First-principles data

Crystal  Symmetry  System  Functional  Remark  Result  measured
monoclinic In3AlN4  Cm, No. 8  -  HSE06 with spin-orbit coupling where it matters, at 300 K  -  density-of-states mass of the holes in HSE06 1.32 mₑ  -
orthorhombic TiReB  Cmcm, No. 63  -  DFT (r2SCAN)  -  bulk modulus 288 GPa  -
tetragonal Ti5Ir3  P4/mmm, No. 123  -  DFT (r2SCAN)  -  net magnetic moment 0.00 μB/atom  -
tetragonal CrNi31  I4/mmm, No. 139  -  DFT (r2SCAN)  -  density 9.16 g/cm³; energy above competing phases 12 meV/atom; cohesive energy 4.60 eV/atom; states at Fermi level 1.23 per eV per atom  -
Fe3Pt2  I4/mmm  neutral Fe vacancy, Fe-rich  DFT (r2SCAN)  -  formation energy 1.31 eV  -
Ti7VS24  Cm  -  r2SCAN+rVV10  -  volume 18.5 Å³/atom  -
monoclinic Mg7Hg8NiO16  C2/m, No. 12  -  r2SCANh  -  formation energy -1.58 eV/atom  -
triclinic Ca16Cr15TaO48  P-1, No. 2  -  r2SCAN+U  -  net magnetic moment 0.04 μB/atom  -
cubic Nb3Rh  Pm-3n, No. 223  (1 1 0) surface  r2SCAN+rVV10  -  work function 4.03 eV  -
1T-MnSe2  -  -  DFT (r2SCAN)  the magnetic order is undecided  net magnetic moment 1.00 μB/atom  MnSe2 (P-3m1): saturation moment per atom 1.3 μB (monolayer, film, approximate, MBE-grown on GaSe-seeded GaAs)
tetragonal CuHg2AlS4  I-4, No. 82  -  r2SCAN+rVV10  -  formation energy -0.59 eV/atom  -
Ca11Si9As16  P1  -  the study of doping limits (r2SCAN, against HSE06's band edges)  -  n-type doping limit below the conduction-band bottom 1.792 eV; p-type doping limit above the valence-band top 0.45 eV  -